First-principles data

Crystal; System; Theory; Remark; Result
a-InGaZnO (In:Ga:Zn = 2:1:3); "O atom (bonded to 2 In and 1 Zn; 3.36 Å from the defect) at an O vacancy (charge 0; the missing O was bonded to 2 In and 2 Zn; nearest metals In at 1.6 Å, Zn at 1.8 Å, In at 2.3 Å, Zn at 2.5 Å and Zn at 3.4 Å)"; LAK on r2SCAN geometries; "such values missed their lab check; a learned potential made the glass"; electric quadrupole coupling constant C_Q of the O-17 nucleus 4.78 MHz
a-InGaZnO (In:Ga:Zn = 3:2:1); O atom (bonded to 4 In at 2.09 to 2.40 Å), defect-free quenched configuration #7; r2SCAN meta-GGA; "such values missed their lab check; a learned potential made the glass"; "electric quadrupole coupling constant C_Q of the O-17 nucleus -2.22 MHz; quadrupolar asymmetry parameter ηQ 0.83"
a-InGaZnO (In:Ga:Zn = 2:3:1); "O atom (bonded to 2 In and 2 Ga; to 1 In and 2 Ga without the defect; 2.94 Å from the defect) at interstitial H (charge -1; as H on metal; nearest metals In at 1.7 Å, In at 3.0 Å, Ga at 3.1 Å, Ga at 3.3 Å and Ga at 3.6 Å)"; r2SCAN meta-GGA; "such values missed their lab check; a learned potential made the glass; usually not the lowest form at this charge; the sign means little, as η is near 1"; "electric quadrupole coupling constant C_Q of the O-17 nucleus 3.01 MHz; quadrupolar asymmetry parameter ηQ 0.93"
amorphous In-Zn oxide (In:Zn = 1:2); "O atom (bonded to 2 In and 2 Zn; 2.59 Å from the defect) at interstitial H (charge -1; as H on metal; nearest metals Zn at 1.6 Å, In at 2.2 Å, Zn at 2.4 Å, Zn at 3.1 Å and In at 3.3 Å)"; r2SCAN meta-GGA; "such values missed their lab check; a learned potential made the glass; usually not the lowest form at this charge"; "electric quadrupole coupling constant C_Q of the O-17 nucleus 3.40 MHz; quadrupolar asymmetry parameter ηQ 0.70"
amorphous gallium zinc oxide with an atomic Ga:Zn ratio of 5:1; "O atom (bonded to 2 Ga and 1 Zn; 3.74 Å from the defect) at an O vacancy holding one H (charge +1; as H on metal; the missing O was bonded to 3 Ga; nearest metals Ga at 1.9 Å, Ga at 2.0 Å, Ga at 2.1 Å, Ga at 3.0 Å and Ga at 3.5 Å)"; LAK on r2SCAN geometries; "such values missed their lab check; a learned potential made the glass; the sign means little, as η is near 1"; electric quadrupole coupling constant C_Q of the O-17 nucleus -5.08 MHz
amorphous In-Ga oxide (In:Ga = 1:1); "O atom (bonded to 2 In and 1 Ga; 3.36 Å from the defect) at an O vacancy (charge +2; the missing O was bonded to 3 In and 1 Ga; nearest metals In at 2.3 Å, Ga at 2.4 Å, In at 2.6 Å, In at 2.8 Å and In at 3.8 Å)"; HSE06 on r2SCAN geometries; "such values missed their lab check; a learned potential made the glass"; electric quadrupole coupling constant C_Q of the O-17 nucleus 3.48 MHz
amorphous In-Ga-Zn oxide (In:Ga:Zn = 1:4:1); O atom (bonded to 1 In and 2 Ga at 1.85 to 2.11 Å) (the lower in coupling of 2 such), defect-free, quenched sample 7; HSE06 on r2SCAN geometries; "such values missed their lab check; a learned potential made the glass"; electric quadrupole coupling constant C_Q of the O-17 nucleus 5.42 MHz
amorphous Ga-Zn oxide (Ga:Zn = 2:1); O atom (bonded to 3 Ga at 1.80 to 2.00 Å), defect-free, quenched sample 5; HSE06 on r2SCAN geometries; "such values missed their lab check; a learned potential made the glass"; electric quadrupole coupling constant C_Q of the O-17 nucleus 5.28 MHz
amorphous indium gallium oxide with an atomic In:Ga ratio of 1:5; "O atom (bonded to 1 In and 2 Ga; 2.70 Å from the defect) at interstitial H (charge -1; as a hydroxyl; nearest metals Ga at 2.6 Å, In at 2.7 Å, Ga at 2.8 Å, Ga at 3.1 Å and Ga at 3.2 Å)"; r2SCAN meta-GGA; "such values missed their lab check; a learned potential made the glass; metals trap two of the electrons, and in HSE06 such forms are almost never as stable as charge +1; includes a lasting rearrangement of the glass"; "electric quadrupole coupling constant C_Q of the O-17 nucleus 5.55 MHz; quadrupolar asymmetry parameter ηQ 0.52"
amorphous indium gallium oxide with an atomic In:Ga ratio of 3:1; O atom (bonded to 2 In and 1 Ga at 1.85 to 2.13 Å), defect-free quenched configuration #5; HSE06 on r2SCAN geometries; "such values missed their lab check; a learned potential made the glass"; electric quadrupole coupling constant C_Q of the O-17 nucleus 4.26 MHz
a-InGaZnO (In:Ga:Zn = 10:1:1); "O atom (bonded to 4 In; 3.31 Å from the defect) at an O vacancy (charge 0; the missing O was bonded to 3 In and 1 Ga; nearest metals Ga at 1.7 Å, In at 1.9 Å, In at 2.4 Å, In at 2.9 Å and In at 3.5 Å)"; LAK on r2SCAN geometries; "such values missed their lab check; a learned potential made the glass"; electric quadrupole coupling constant C_Q of the O-17 nucleus 3.38 MHz
amorphous Ga-Zn oxide (Ga:Zn = 1:1); "O atom (bonded to 2 Ga and 1 Zn; 3.71 Å from the defect) at interstitial H (charge +1; as a hydroxyl; nearest metals Zn at 2.2 Å, Ga at 2.3 Å, Zn at 2.4 Å, Zn at 2.6 Å and Ga at 2.6 Å)"; r2SCAN meta-GGA; "such values missed their lab check; a learned potential made the glass"; "electric quadrupole coupling constant C_Q of the O-17 nucleus 4.45 MHz; quadrupolar asymmetry parameter ηQ 0.46"